rev-vdW-DF2 run on Ti(N(CH3)2)2(NH2) adsorbed on N/Ti-terminated TiN(100) finished: shortest interfacial Ti–N bond, adsorbate Ti to surface N = 1.93 Å, shortest Ti_ads–Ti_surf distance = 2.77 Å, shortest interfacial N–Ti bond, adsorbate N to surface Ti = 2.23 Å, longest Ti–N bond in the adsorbed species = 2.07 Å, internal C-N bond length of the adsorbate = 1.46 Å